Compound	Case	Method	Remark	E_seg at the most favorable segregation site, relative to a substitutional site in bulk Ru (negative if bound) [eV]
Mg solute at the (10-12)[1-210] symmetrical tilt grain boundary in hcp Ru	one solute per 0.69 nm² of boundary area	DFT-r2SCAN	this method missed its lab check	-0.59